Simulation summary

gas-phase reaction TiF4(py) → TiF4 + pyridine, py: pyridine by a collision-limit estimate on ωB97M-V//PBE0-D3(BJ) (remark: not checked against measurements) -> upper-limit estimate of log10(k$_{∞}$ / s⁻¹) at T = 200 °C 8.6, upper-limit estimate of log10(k$_{∞}$ / s⁻¹) at T = 300 °C 10.1, upper-limit estimate of log10(k$_{∞}$ / s⁻¹) at T = 400 °C 11.2
the gas-phase reaction InMe2(NHMe) → InMe2 + NHMe by a collision-limit estimate on CCSD(T)//PBE0-D3(BJ) (remark: not checked against measurements) -> upper-limit estimate of log10(k$_{∞}$ / s⁻¹) at T = 200 °C -13.3, upper-limit estimate of log10(k$_{∞}$ / s⁻¹) at T = 300 °C -7.7, upper-limit estimate of log10(k$_{∞}$ / s⁻¹) at T = 400 °C -3.8
gas-phase reaction AlF3(OH2) → AlF3 + H2O by a collision-limit estimate on ωB97M(2)//PBE0-D3(BJ) (remark: not checked against measurements) -> upper-limit estimate of log10(k$_{∞}$ / s⁻¹) at T = 200 °C 3.2, upper-limit estimate of log10(k$_{∞}$ / s⁻¹) at T = 300 °C 5.4, upper-limit estimate of log10(k$_{∞}$ / s⁻¹) at T = 400 °C 7.0
gas-phase reaction AlF → Al + F by a collision-limit estimate on ωB97M(2)//PBE0-D3(BJ) (remark: not checked against measurements) -> upper-limit estimate of log10(k$_{∞}$ / s⁻¹) at T = 200 °C -58.7, upper-limit estimate of log10(k$_{∞}$ / s⁻¹) at T = 300 °C -45.7, upper-limit estimate of log10(k$_{∞}$ / s⁻¹) at T = 400 °C -36.5
gas-phase reaction Cr(CO)5(PF3) → Cr(CO)4(PF3) + CO by a collision-limit estimate on PBE0-D3(BJ) (remark: not checked against measurements) -> upper-limit estimate of log10(k$_{∞}$ / s⁻¹) at T = 200 °C -3.1, upper-limit estimate of log10(k$_{∞}$ / s⁻¹) at T = 300 °C 0.6, upper-limit estimate of log10(k$_{∞}$ / s⁻¹) at T = 400 °C 3.2
gas-phase reaction Sn(NMe2)(OH)3 → Sn(NMe2)(OH)2 + OH by a collision-limit estimate on PBE0-D3(BJ) (remark: not checked against measurements) -> upper-limit estimate of log10(k$_{∞}$ / s⁻¹) at T = 200 °C -18.8, upper-limit estimate of log10(k$_{∞}$ / s⁻¹) at T = 300 °C -12.4, upper-limit estimate of log10(k$_{∞}$ / s⁻¹) at T = 400 °C -7.9
gas-phase reaction ZnMe(NiPr2) → ZnMe + NiPr2 by a collision-limit estimate on PBE0-D3(BJ) (remark: not checked against measurements) -> upper-limit estimate of log10(k$_{∞}$ / s⁻¹) at T = 200 °C -12.9, upper-limit estimate of log10(k$_{∞}$ / s⁻¹) at T = 300 °C -7.3, upper-limit estimate of log10(k$_{∞}$ / s⁻¹) at T = 400 °C -3.5
gas-phase reaction SnCl3(NEtMe) → SnCl3 + NEtMe by a collision-limit estimate on PBE0-D3(BJ) (remark: not checked against measurements) -> upper-limit estimate of log10(k$_{∞}$ / s⁻¹) at T = 200 °C -5.5, upper-limit estimate of log10(k$_{∞}$ / s⁻¹) at T = 300 °C -1.1, upper-limit estimate of log10(k$_{∞}$ / s⁻¹) at T = 400 °C 2.0
gas-phase reaction InBr3(AsH3) → InBr3 + AsH3 by a collision-limit estimate on r²SCAN-D4//PBE0-D3(BJ) (remark: not checked against measurements) -> upper-limit estimate of log10(k$_{∞}$ / s⁻¹) at T = 200 °C 11.5, upper-limit estimate of log10(k$_{∞}$ / s⁻¹) at T = 300 °C 12.5, upper-limit estimate of log10(k$_{∞}$ / s⁻¹) at T = 400 °C 13.1
gas-phase reaction [LiH]2 → 2 LiH by a collision-limit estimate on ωB97M(2)//PBE0-D3(BJ) (remark: not checked against measurements) -> upper-limit estimate of log10(k$_{∞}$ / s⁻¹) at T = 200 °C -5.1, upper-limit estimate of log10(k$_{∞}$ / s⁻¹) at T = 300 °C -1.3, upper-limit estimate of log10(k$_{∞}$ / s⁻¹) at T = 400 °C 1.3
gas-phase reaction [BeBr2]2 → 2 BeBr2 by a collision-limit estimate on CCSD(T)//PBE0-D3(BJ) (remark: not checked against measurements) -> upper-limit estimate of log10(k$_{∞}$ / s⁻¹) at T = 200 °C 6.3, upper-limit estimate of log10(k$_{∞}$ / s⁻¹) at T = 300 °C 8.2, upper-limit estimate of log10(k$_{∞}$ / s⁻¹) at T = 400 °C 9.6
gas-phase reaction BMe2(tBu) → BMe2 + tBu by a collision-limit estimate on r²SCAN-D4//PBE0-D3(BJ) (remark: not checked against measurements) -> upper-limit estimate of log10(k$_{∞}$ / s⁻¹) at T = 200 °C -18.0, upper-limit estimate of log10(k$_{∞}$ / s⁻¹) at T = 300 °C -11.3, upper-limit estimate of log10(k$_{∞}$ / s⁻¹) at T = 400 °C -6.7
gas-phase reaction WEtF5 → WF5 + Et by a collision-limit estimate on PBE0-D3(BJ) (remark: not checked against measurements) -> upper-limit estimate of log10(k$_{∞}$ / s⁻¹) at T = 200 °C -0.3, upper-limit estimate of log10(k$_{∞}$ / s⁻¹) at T = 300 °C 3.3, upper-limit estimate of log10(k$_{∞}$ / s⁻¹) at T = 400 °C 5.8
gas-phase reaction MoCl5(NH3) → MoCl5 + NH3 by a collision-limit estimate on PBE0-D3(BJ) (remark: not checked against measurements) -> upper-limit estimate of log10(k$_{∞}$ / s⁻¹) at T = 200 °C 6.6, upper-limit estimate of log10(k$_{∞}$ / s⁻¹) at T = 300 °C 8.6, upper-limit estimate of log10(k$_{∞}$ / s⁻¹) at T = 400 °C 10.0
gas-phase reaction W(O)H4 → W(O)H3 + H by a collision-limit estimate on r²SCAN-D4//PBE0-D3(BJ) (remark: not checked against measurements) -> upper-limit estimate of log10(k$_{∞}$ / s⁻¹) at T = 200 °C -12.6, upper-limit estimate of log10(k$_{∞}$ / s⁻¹) at T = 300 °C -7.4, upper-limit estimate of log10(k$_{∞}$ / s⁻¹) at T = 400 °C -3.7
gas-phase reaction [BH2Et]2 → 2 BH2Et by a collision-limit estimate on PBE0-D3(BJ) (remark: not checked against measurements) -> upper-limit estimate of log10(k$_{∞}$ / s⁻¹) at T = 200 °C 3.2, upper-limit estimate of log10(k$_{∞}$ / s⁻¹) at T = 300 °C 6.2, upper-limit estimate of log10(k$_{∞}$ / s⁻¹) at T = 400 °C 8.3